an O vacancy in a stack of orthorhombic Hf0.5Zr0.5O2 between TiN(111) electrodes, 6.8 Å from the electrode's outer plane at interface 1, in the orthorhombic Hf0.5Zr0.5O2, at a site bonded to 1 Hf + 2 Zr, 6.3×10¹³ per cm² by r2SCAN meta-GGA (remark: one site in one model) -> Bader charge transfer from defect to electrode, in electrons gained by the electrode 0.02, separation of the closest Zr–Hf pair of neighbours across the vacancy 3.36 Å